First-principles data

[harmonic transition-state theory on RPBE//rev-vdW-DF2] reaction Mo(C6H6)2* → Mo(cyclo[CCHCHCHCHCH])(C6H6)* + H* on Mo(110) precovered with 1.1 C6H6 per nm², lateral cell area: 1.75 nm² (remark: any barrier to entering the layer is left out; may be too fast, as any rise to the separated fragments isn't counted): log10 of the reactive sticking probability at 300 °C, assuming no blocking by the layer = -10.7
[harmonic transition-state theory on r2SCAN+rVV10//rev-vdW-DF2] Ru(acac)3* → Ru(acac)2* + acac* on H-precovered Ru(0001) (7.5 H/nm²), 1.59 nm² cell, acac: acetylacetonate (remark: the same calculation in rev-vdW-DF2 missed its lab check on clean surfaces' barriers; any barrier to entering the layer is left out; DFT didn't follow the whole path; may be too fast, as any rise to the separated fragments isn't counted): log10 of the reactive sticking probability at 300 °C, assuming no blocking by the layer = 0.0
[harmonic transition-state theory on optB88-vdW//rev-vdW-DF2] surface reaction C2H2(ads) → 2 CH(ads) on Rh(111) with CO preadsorbed at a coverage of 6.0 nm⁻², lateral cell area: 1.01 nm² (remark: the same calculation in rev-vdW-DF2 missed its lab check on clean surfaces' barriers; any barrier to entering the layer is left out): log10 of the reactive sticking probability at 300 °C, assuming no blocking by the layer = 0.0